Calculated properties

Crystal & Symmetry & Case & Theory & Isotropic ¹³C hyperfine coupling constant [MHz] & Axial component b of the carbon-13 hyperfine tensor (A∥ = a + 2b) [MHz] & Spin density integrated over the atom's Voronoi cell [electrons] \\
\hline
3C-silicon carbide & F-43m, #216 & substitutional N on the C site next to C on the Si site, 3C polytype, charge 0, spin 1/2, about C3v symmetry, nucleus: C with 4 Si at 1.87 to 1.89 Å, 3.55 Å from the atom with the most spin, mean of 3 alike & DD-PBE0 on HSE06 geometries & 10.9 & 0.20 & 0.001 \\